DFT-r2SCAN predicts that a neutral Tl vacancy defect in tetragonal Cr2Tl in I4/mmm, No. 139 (27-atom supercell, Tl-rich conditions) has a defect formation energy of 0.42 eV.
PET-OMat-S (machine-learned potential) gives a neutral Al vacancy defect (next to 3 As and 1 P) in trigonal ordered AlAs0.5P0.5 in P3m1, No. 156 (32-atom host supercell, chemical potentials taken from the elemental phases) a defect formation energy of 3.89 eV.
PW91 gives a neutral P vacancy defect in tetragonal MgVPBr in P4/mmm, No. 123 (32-atom host supercell, chemical potentials taken from the elemental phases) (remark: doubtful: it includes the strain energy of another functional's geometry) a defect formation energy of 2.09 eV.
SevenNet-l3i5 (machine-learned potential) predicts that a neutral Ga interstitial in GaAlN2 in P3m1 (32-atom cell, from the pure elements) has a defect formation energy of 7.54 eV.
DFT (LDA) predicts that neutral H at an interstitial site in monoclinic NiAl7 in C2/m, No. 12 (32-atom host supercell, chemical potentials taken from the elemental phases) (remark: doubtful: it includes the strain energy of another functional's geometry) has a defect formation energy of 0.18 eV.
PBEsol+D3 predicts that a neutral Sb vacancy defect in trigonal BaSb2O6 in P-31m, No. 162 (27-atom host supercell, chemical potentials taken from the elemental phases) (remark: doubtful: it includes the strain energy of another functional's geometry) has a defect formation energy of 13.83 eV.
DFT-PBEsol predicts that neutral H at an interstitial site in trigonal GeSi3C3Sn in P3m1, No. 156 (32-atom host supercell, chemical potentials taken from the elemental phases) has a defect formation energy of 0.23 eV.
PET-OMAD-S (machine-learned potential) gives a neutral Pd vacancy defect in rhombohedral PdAu in R-3m, No. 166 (32-atom supercell, Pd-rich conditions) a defect formation energy of 1.35 eV.
DFT-PBEsol gives a neutral F vacancy in cubic BaF2 in Fm-3m (24-atom cell, F-rich) a defect formation energy of 6.40 eV.
DFT-PBE gives a neutral B vacancy defect in hexagonal LiBC in P63/mmc, No. 194 (54-atom host supercell, chemical potentials taken from the elemental phases) a defect formation energy of 4.92 eV.
DFT-PBE gives a neutral Zn vacancy defect (site 3 of 6) in trigonal Zn6S4SeTe in P3m1, No. 156 (36-atom host supercell, chemical potentials taken from the elemental phases) (remark: doubtful: it includes the strain energy of another functional's geometry) a defect formation energy of 2.51 eV.
DFT-r2SCAN predicts that a neutral Se-on-S antisite defect (site 3 of 4) in monoclinic ordered SnS1.25Te0.25Se0.5 in Cm, No. 8 (24-atom host supercell, chemical potentials taken from the elemental phases) has a defect formation energy of 0.19 eV.
DFT (LDA) gives a neutral N vacancy in In3NPAs in P3m1 (24-atom cell, from the pure elements) a defect formation energy of 0.41 eV.
PBE+D3(BJ) predicts that a neutral Se vacancy (site 1 of 2) in Ga4TeSe2S in P3m1 (32-atom cell, from the pure elements) has a defect formation energy of 2.96 eV.
DFT-r2SCAN gives a neutral N vacancy defect (next to 1 Ga and 3 In) in monoclinic ordered In0.5Ga0.25Al0.25N in Pm, No. 6 (32-atom host supercell, chemical potentials taken from the elemental phases) (remark: doubtful: it includes the strain energy of another functional's geometry) a defect formation energy of 2.25 eV.
DFT (LDA) predicts that a neutral Zn interstitial in Zn5SSe4 in Cm (30-atom cell, from the pure elements) (remark: doubtful: it includes the strain energy of another functional's geometry) has a defect formation energy of 2.10 eV.
DFT-PBEsol gives a neutral P-on-As antisite in In2Ga2P3As in R3m (32-atom cell, from the pure elements) a defect formation energy of -0.21 eV.
PW91 predicts that a neutral Sc-on-Bi antisite defect in rhombohedral Sc3BiO6 in R3, No. 146 (40-atom host supercell, chemical potentials taken from the elemental phases) (remark: doubtful: it includes the strain energy of another functional's geometry) has a defect formation energy of -6.32 eV.
DFT-PBEsol gives neutral interstitial Hf in tetragonal HfO2 (Hf-rich chemical potentials, 24 atoms per supercell, biaxial ε∥ = +2.25% in (001)) (remark: doubtful: it includes the strain energy of another functional's geometry) a defect formation energy of 3.82 eV.
r2SCAN+D3(BJ) gives a neutral N vacancy defect in willemite-II Si3N4 (28-atom supercell, Si-rich conditions) (remark: doubtful: it includes the strain energy of another functional's geometry) a defect formation energy of 3.87 eV.
DFT-r2SCAN predicts that a neutral W-on-Hf antisite defect (3-fold site) in trigonal Hf2W2AlC3 in P-3m1, No. 164 (48-atom host supercell, chemical potentials taken from the elemental phases) (remark: doubtful: it includes the strain energy of another functional's geometry) has a defect formation energy of 1.61 eV.
SCAN gives a neutral Y vacancy defect (site 1 of 2) in monoclinic ordered YTa0.5Nb0.5O4 in C2, No. 5 (24-atom host supercell, chemical potentials taken from the elemental phases) (remark: doubtful: it includes the strain energy of another functional's geometry) a defect formation energy of 15.82 eV.
PBE+D3(BJ) predicts that a neutral Ta-on-Mo antisite defect in rhombohedral TaMoS2Se2 in R3m, No. 160 (24-atom host supercell, chemical potentials taken from the elemental phases) has a defect formation energy of -0.54 eV.
MACE-MPA-0 (machine-learned potential) predicts that a neutral Ga vacancy defect in rhombohedral GaAlNAs in R3m, No. 160 (28-atom host supercell, chemical potentials taken from the elemental phases) has a defect formation energy of 0.20 eV.
DFT-r2SCAN gives a neutral C vacancy (next to 3 Nb and 1 Si) in NbSiC2 in R3m (28-atom cell, from the pure elements) a defect formation energy of 0.83 eV.
DFT-PBEsol predicts that a neutral Hf vacancy defect in rhombohedral Hf2Zr2MoC5 in R-3m, No. 166 (30-atom host supercell, chemical potentials taken from the elemental phases) has a defect formation energy of 7.98 eV.
DFT-PBEsol gives a neutral O vacancy defect in monoclinic Zr2N2O in P21/m, No. 11 (40-atom host supercell, chemical potentials taken from the elemental phases) (remark: doubtful: it includes the strain energy of another functional's geometry) a defect formation energy of 4.48 eV.
PW91 gives a neutral Sb vacancy defect (site 2 of 2) in trigonal ordered InP0.5Sb0.5 in P3m1, No. 156 (32-atom host supercell, chemical potentials taken from the elemental phases) (remark: doubtful: it includes the strain energy of another functional's geometry) a defect formation energy of 1.26 eV.
PBE+D3(BJ) gives a neutral Bi vacancy defect (next to 3 Bi and 3 Se) in laitakarite (Bi4Se3) in R-3m, No. 166 (Bi-rich chemical potentials, 28 atoms per supercell, biaxial ε∥ = +0.8% in (0001)) a defect formation energy of 1.60 eV.
PET-MAD-S 1.6 (machine-learned potential) predicts that a neutral Ti vacancy defect in trigonal TiWC in P3m1, No. 156 (27-atom host supercell, chemical potentials taken from the elemental phases) has a defect formation energy of 4.80 eV.
DFT (LDA) predicts that a neutral Ga vacancy defect (2-fold site) in tetragonal RuGa3 in P42/mnm, No. 136 (32-atom supercell, Ru-rich conditions) has a defect formation energy of 2.30 eV.
MACE-MPA-0 (machine-learned potential) predicts that a neutral P-on-Ga antisite defect (site 1 of 6) in trigonal Ga3PSb2 in P3m1, No. 156 (36-atom host supercell, chemical potentials taken from the elemental phases) has a defect formation energy of 1.22 eV.